scalar-relativistic r²SCAN gives an isolated pair of neutral Hg atoms (lowest electronic state found) an excitation energy from the lowest to the next electron configuration found at 0.5 Å of 0.80 eV, an excitation energy from the lowest to the next electron configuration found at 0.6 Å of 0.05 eV, an excitation energy from the lowest to the next electron configuration found at 0.7 Å of 0.93 eV, an excitation energy from the lowest to the next electron configuration found at 0.8 Å of 0.97 eV, an excitation energy from the lowest to the next electron configuration found at 1.1 Å of 0.83 eV and an excitation energy from the lowest to the next electron configuration found at 1.4 Å of 0.03 eV. scalar-relativistic r²SCAN predicts that an isolated system of one neutral magnesium atom and one neutral selenium atom (lowest electronic state found) has an excitation energy from the lowest to the next electron configuration found at 0.3 Å of 0.28 eV, an excitation energy from the lowest to the next electron configuration found at 0.35 Å of 0.79 eV and an excitation energy from the lowest to the next electron configuration found at 2.2 Å of 0.55 eV. scalar-relativistic r²SCAN predicts that an isolated system of one neutral carbon atom and one neutral lanthanum atom (lowest electronic state found) has an excitation energy from the lowest to the next electron configuration found at 0.9 Å of 0.93 eV, an excitation energy from the lowest to the next electron configuration found at 1 Å of 0.86 eV and an excitation energy from the lowest to the next electron configuration found at 1.1 Å of 0.92 eV. scalar-relativistic r²SCAN gives an isolated system of one neutral titanium atom and one neutral rubidium atom (lowest electronic state found) an excitation energy from the lowest to the next electron configuration found at 2 Å of 0.58 eV, an excitation energy from the lowest to the next electron configuration found at 2.2 Å of 0.44 eV, an excitation energy from the lowest to the next electron configuration found at 2.4 Å of 0.41 eV, an excitation energy from the lowest to the next electron configuration found at 2.6 Å of 0.28 eV and an excitation energy from the lowest to the next electron configuration found at 2.8 Å of 0.19 eV. scalar-relativistic r²SCAN gives an isolated pair of neutral Cl and Kr atoms (lowest electronic state found) an excitation energy from the lowest to the next electron configuration found at 0.2 Å of 0.98 eV, an excitation energy from the lowest to the next electron configuration found at 0.25 Å of 0.37 eV, an excitation energy from the lowest to the next electron configuration found at 0.35 Å of 0.58 eV, an excitation energy from the lowest to the next electron configuration found at 0.4 Å of 0.51 eV, an excitation energy from the lowest to the next electron configuration found at 0.45 Å of 0.56 eV and an excitation energy from the lowest to the next electron configuration found at 0.5 Å of 0.69 eV. scalar-relativistic r²SCAN predicts that an isolated system of one neutral argon atom and one neutral titanium atom (lowest electronic state found) has an excitation energy from the lowest to the next electron configuration found at 1.3 Å of 0.02 eV, an excitation energy from the lowest to the next electron configuration found at 1.4 Å of 0.01 eV, an excitation energy from the lowest to the next electron configuration found at 1.5 Å of 0.01 eV, an excitation energy from the lowest to the next electron configuration found at 1.6 Å of 0.02 eV, an excitation energy from the lowest to the next electron configuration found at 1.8 Å of 0.03 eV and an excitation energy from the lowest to the next electron configuration found at 2 Å of 0.23 eV. scalar-relativistic r²SCAN gives an isolated system of one neutral potassium atom and one neutral niobium atom (lowest electronic state found) an excitation energy from the lowest to the next electron configuration found at 1.3 Å of 1 eV, an excitation energy from the lowest to the next electron configuration found at 1.8 Å of 0.46 eV, an excitation energy from the lowest to the next electron configuration found at 2 Å of 0.07 eV, an excitation energy from the lowest to the next electron configuration found at 2.2 Å of 0.47 eV, an excitation energy from the lowest to the next electron configuration found at 2.4 Å of 0.54 eV and an excitation energy from the lowest to the next electron configuration found at 2.6 Å of 0.40 eV. scalar-relativistic r²SCAN gives an isolated system of one neutral helium atom and one neutral beryllium atom (lowest electronic state found) an excitation energy from the lowest to the next electron configuration found at 0.05 Å of 0.36 eV, an excitation energy from the lowest to the next electron configuration found at 0.07 Å of 0.73 eV, an excitation energy from the lowest to the next electron configuration found at 0.125 Å of 0.24 eV, an excitation energy from the lowest to the next electron configuration found at 0.15 Å of 0.61 eV, an excitation energy from the lowest to the next electron configuration found at 0.3 Å of 0.78 eV and an excitation energy from the lowest to the next electron configuration found at 0.35 Å of 0.54 eV. scalar-relativistic r²SCAN predicts that an isolated system of one neutral rubidium atom and one neutral thallium atom (lowest electronic state found) has an excitation energy from the lowest to the next electron configuration found at 2.2 Å of 0.86 eV, an excitation energy from the lowest to the next electron configuration found at 2.4 Å of 0.61 eV, an excitation energy from the lowest to the next electron configuration found at 2.6 Å of 0.34 eV, an excitation energy from the lowest to the next electron configuration found at 2.8 Å of 0.08 eV and an excitation energy from the lowest to the next electron configuration found at 3 Å of 0.14 eV. scalar-relativistic r²SCAN predicts that an isolated system of one neutral manganese atom and one neutral mercury atom (lowest electronic state found) has an excitation energy from the lowest to the next electron configuration found at 1.1 Å of 0.61 eV, an excitation energy from the lowest to the next electron configuration found at 1.2 Å of 0.11 eV, an excitation energy from the lowest to the next electron configuration found at 1.3 Å of 0.02 eV, an excitation energy from the lowest to the next electron configuration found at 1.4 Å of 0.03 eV, an excitation energy from the lowest to the next electron configuration found at 1.5 Å of 0.03 eV and an excitation energy from the lowest to the next electron configuration found at 1.6 Å of 0.16 eV. scalar-relativistic r²SCAN gives an isolated pair of neutral P and I atoms (lowest electronic state found) an excitation energy from the lowest to the next electron configuration found at 0.7 Å of 0.04 eV, an excitation energy from the lowest to the next electron configuration found at 0.8 Å of 0.37 eV and an excitation energy from the lowest to the next electron configuration found at 0.9 Å of 0.85 eV. scalar-relativistic r²SCAN predicts that an isolated system of one neutral manganese atom and one neutral barium atom (lowest electronic state found) has an excitation energy from the lowest to the next electron configuration found at 1.8 Å of 0.52 eV, an excitation energy from the lowest to the next electron configuration found at 2 Å of 0.91 eV, an excitation energy from the lowest to the next electron configuration found at 2.2 Å of 0.69 eV, an excitation energy from the lowest to the next electron configuration found at 2.4 Å of 0.56 eV and an excitation energy from the lowest to the next electron configuration found at 2.6 Å of 0.50 eV. scalar-relativistic r²SCAN gives an isolated system of one neutral osmium atom and one neutral gold atom (lowest electronic state found) an excitation energy from the lowest to the next electron configuration found at 0.45 Å of 0.30 eV, an excitation energy from the lowest to the next electron configuration found at 0.5 Å of 0.49 eV, an excitation energy from the lowest to the next electron configuration found at 0.6 Å of 0.29 eV, an excitation energy from the lowest to the next electron configuration found at 0.7 Å of 0.22 eV, an excitation energy from the lowest to the next electron configuration found at 0.8 Å of 0.59 eV and an excitation energy from the lowest to the next electron configuration found at 0.9 Å of 0.93 eV. scalar-relativistic r²SCAN predicts that an isolated pair of neutral Ne and Pt atoms (lowest electronic state found) has an excitation energy from the lowest to the next electron configuration found at 1.8 Å of 0.49 eV, an excitation energy from the lowest to the next electron configuration found at 2 Å of 0.04 eV, an excitation energy from the lowest to the next electron configuration found at 2.2 Å of 0.05 eV, an excitation energy from the lowest to the next electron configuration found at 2.4 Å of 0.06 eV, an excitation energy from the lowest to the next electron configuration found at 2.6 Å of 0.04 eV and an excitation energy from the lowest to the next electron configuration found at 2.8 Å of 0.01 eV. scalar-relativistic r²SCAN gives an isolated system of one neutral copper atom and one neutral tantalum atom (lowest electronic state found) an excitation energy from the lowest to the next electron configuration found at 2.2 Å of 0.14 eV. scalar-relativistic r²SCAN gives an isolated system of one neutral hydrogen atom and one neutral silicon atom (lowest electronic state found) an excitation energy from the lowest to the next electron configuration found at 0.9 Å of 0.88 eV and an excitation energy from the lowest to the next electron configuration found at 1 Å of 0.99 eV. scalar-relativistic r²SCAN predicts that an isolated pair of neutral As and In atoms (lowest electronic state found) has an excitation energy from the lowest to the next electron configuration found at 2 Å of 0.01 eV, an excitation energy from the lowest to the next electron configuration found at 2.2 Å of 0.58 eV and an excitation energy from the lowest to the next electron configuration found at 2.4 Å of 0.26 eV. scalar-relativistic r²SCAN predicts that an isolated system of one neutral vanadium atom and one neutral hafnium atom (lowest electronic state found) has an excitation energy from the lowest to the next electron configuration found at 0.8 Å of 0.33 eV, an excitation energy from the lowest to the next electron configuration found at 1.1 Å of 0.19 eV, an excitation energy from the lowest to the next electron configuration found at 1.2 Å of 0.59 eV, an excitation energy from the lowest to the next electron configuration found at 1.4 Å of 0.43 eV, an excitation energy from the lowest to the next electron configuration found at 1.5 Å of 0.19 eV and an excitation energy from the lowest to the next electron configuration found at 1.6 Å of 0.50 eV. scalar-relativistic r²SCAN gives an isolated system of one neutral antimony atom and one neutral hafnium atom (lowest electronic state found) an excitation energy from the lowest to the next electron configuration found at 0.4 Å of 0.23 eV, an excitation energy from the lowest to the next electron configuration found at 0.6 Å of 0.30 eV, an excitation energy from the lowest to the next electron configuration found at 0.7 Å of 0.93 eV, an excitation energy from the lowest to the next electron configuration found at 0.8 Å of 0.01 eV, an excitation energy from the lowest to the next electron configuration found at 0.9 Å of 0.85 eV and an excitation energy from the lowest to the next electron configuration found at 1 Å of 0.47 eV. scalar-relativistic r²SCAN predicts that an isolated system of one neutral manganese atom and one neutral palladium atom (lowest electronic state found) has an excitation energy from the lowest to the next electron configuration found at 0.25 Å of 0.65 eV, an excitation energy from the lowest to the next electron configuration found at 0.35 Å of 0.61 eV, an excitation energy from the lowest to the next electron configuration found at 0.6 Å of 0.20 eV, an excitation energy from the lowest to the next electron configuration found at 0.7 Å of 0.40 eV, an excitation energy from the lowest to the next electron configuration found at 0.8 Å of 0.74 eV and an excitation energy from the lowest to the next electron configuration found at 0.9 Å of 0.39 eV. scalar-relativistic r²SCAN predicts that an isolated pair of neutral P and Os atoms (lowest electronic state found) has an excitation energy from the lowest to the next electron configuration found at 0.9 Å of 0.32 eV, an excitation energy from the lowest to the next electron configuration found at 1 Å of 0.22 eV, an excitation energy from the lowest to the next electron configuration found at 1.1 Å of 0.82 eV, an excitation energy from the lowest to the next electron configuration found at 1.3 Å of 0.24 eV, an excitation energy from the lowest to the next electron configuration found at 1.4 Å of 0.50 eV and an excitation energy from the lowest to the next electron configuration found at 1.8 Å of 0.81 eV. scalar-relativistic r²SCAN gives an isolated system of one neutral arsenic atom and one neutral iridium atom (lowest electronic state found) an excitation energy from the lowest to the next electron configuration found at 1.2 Å of 0.66 eV, an excitation energy from the lowest to the next electron configuration found at 1.8 Å of 0.96 eV and an excitation energy from the lowest to the next electron configuration found at 2 Å of 0.40 eV. scalar-relativistic r²SCAN gives an isolated pair of neutral Fe and Au atoms (lowest electronic state found) an excitation energy from the lowest to the next electron configuration found at 0.6 Å of 0.13 eV, an excitation energy from the lowest to the next electron configuration found at 0.7 Å of 0.32 eV, an excitation energy from the lowest to the next electron configuration found at 0.8 Å of 0.38 eV, an excitation energy from the lowest to the next electron configuration found at 0.9 Å of 0.52 eV, an excitation energy from the lowest to the next electron configuration found at 1 Å of 0.78 eV and an excitation energy from the lowest to the next electron configuration found at 1.1 Å of 0.93 eV. scalar-relativistic r²SCAN gives an isolated pair of neutral Be and Sb atoms (lowest electronic state found) an excitation energy from the lowest to the next electron configuration found at 1.5 Å of 0.29 eV, an excitation energy from the lowest to the next electron configuration found at 1.6 Å of 0.68 eV, an excitation energy from the lowest to the next electron configuration found at 1.8 Å of 0.81 eV, an excitation energy from the lowest to the next electron configuration found at 2 Å of 0.26 eV and an excitation energy from the lowest to the next electron configuration found at 2.2 Å of 0.17 eV.